Simulation summary

PBE+U run on La3NiSnO8 [Cmcm] finished: cell volume per atom = 15.2 Å3/atom
HSEsol run on Nb2TiCrN4 [P2/m] finished: calculated VBM–CBM gap = 0.00 eV
MS2 run on BaPd₂P₂ [P4/mmm] finished: density of states within about 0.2 eV of the Fermi energy = 0.236 states/eV per atom
PBE run on In₃Sn [Cmmm], -0.75% biaxial strain in the (010) plane (remark: doubtful) finished: strain energy per atom = 0.776 meV per atom
MS2 run on NbTiN₂ [P4/mmm], +2% biaxial strain in the (100) plane finished: density of states within about 0.2 eV of the Fermi energy = 0.451 states/eV per atom, mean Fermi velocity ⟨vF⟩ = 7.881 10⁵ m/s
SevenNet-0 (machine-learned potential) run on Mg3O2Se [P-3m1] finished: cell volume per atom = 13.0 Å3/atom
PBE+rVV10L run on Sc₂In [P6₃/mmc] finished: cell volume per atom = 23.0 Å3/atom
PBEsol run on Si₂GeSn [P3m1], -0.75% uniaxial strain along [1-100] finished: density of states within about 0.2 eV of the Fermi energy = 0.126 states/eV per atom, strain energy per atom = 0.355 meV per atom, longitudinal stress in uniaxial tension (+) or compression (−) = -0.603 GPa
LDA run on Li₄FeCo₃O₈ [R3̄m] finished: net magnetic moment μ = 0.06 μB per atom
revPBE run on SrBaRu2O6 [P4/mmm], -1.5% biaxial strain in the (001) plane finished: density of states within about 0.2 eV of the Fermi energy = 0.494 states/eV per atom, spin polarization P close to the Fermi level = 2.26 %, maximum site-projected spin moment = 0.883 μ_B
SevenNet-0 (machine-learned potential) run on Hf₂ZrNbO₈ [Pmm2] finished: formation energy per atom = -3.17 eV per atom
optB88-vdW run on Nb₂CN [P4/mmm], +1% biaxial strain in the (001) plane, other dimensions held finished: density of states within about 0.2 eV of the Fermi energy = 0.455 states/eV per atom, mean Fermi velocity ⟨vF⟩ = 7.706 10⁵ m/s
vdW-DF-cx run on fluorite-type nickel disilicide finished: bulk modulus B0 = 145 GPa
rSCAN run on rock-salt titanium mononitride [Fm3̄m] finished: density of states within about 0.2 eV of the Fermi energy = 0.408 states/eV per atom, mean Fermi velocity ⟨vF⟩ = 7.278 10⁵ m/s
r2SCAN run on LiRh₂As [Fm3̄m], at 12 GPa (remark: without LO-TO splitting) finished: ω_max(Γ) = 470 cm-1
AM05 run on Ba₂LaTaO₆ [P4/mmm] finished: calculated VBM–CBM gap = 0.00 eV